Calculated properties

formula & symmetry & system & method & off-center displacement of Re [Å] \\
\hline
4H-SiC & No. 186 & substitutional rhenium on the silicon site (Re$_\text{Si}$), 4H polytype, hexagonal silicon site, q = +1, 2 unpaired spins & r2SCAN & 0.00 \\